Calculated properties

amorphous SiO2 surface carrying 4.1 × 10¹⁴ OH/cm², band of the Si-O stretch of O bonded to Mo and Si (mixed with the antisymmetric Mo-O stretch of O bonded to Mo and Si; one mode per cell) at the reacting site after the step O-H* + O-MoOCl3* → (O)2MoOCl2* + HCl (earlier: MoOCl4 binds at O-H and loses Cl as HCl), cell area 1.5 nm²
functional: rev-vdW-DF2
remark: one small patch, and a learned potential made the glass; the product may have lower forms
average length of the bonds undergoing the stretching vibration: 1.648 Å